elementary step CH3CH2I(ads) → C2H5(ads) + I(ads) on Mo(110) at a toluene precoverage of 1.1 nm⁻², supercell area of 1.75 nm²
functional: optB88-vdW//rev-vdW-DF2
remark: not checked against measurements
reaction energy (each species adsorbed separately): -2.01 eV

SiC (P63mc), 6H polytype, in tension along [2-1-10], other stresses relaxed
functional: DFT-r2SCAN
transverse strain (along [0001], at 1% tensile strain): -0.1 %
transverse strain (along [0001], at 2.5% tensile strain): -0.2 %
transverse strain (along [0001], at 5% tensile strain): -0.4 %
transverse strain (along [0001], at 7.5% tensile strain): -0.6 %
transverse strain (along [0001], at 10% tensile strain): -0.8 %
transverse strain (along [0001], at 12.5% tensile strain): -1.0 %